{"formula": "bare Rh(111) following nitrogen adsorption, 16.1 × 10¹⁴ cm⁻² N added", "case": "removal of one surface atom as Rh(g), 0.75 nm² surface cell", "xc": "r2SCAN+rVV10", "remark": "not checked against measurements; a rebuilt layer, which a real surface needn't reach; an upper bound; r2SCAN+rVV10's magnetism here may be an artefact", "removal energy at the easiest site found, with any ligands taken from the surface [eV]": 6.72}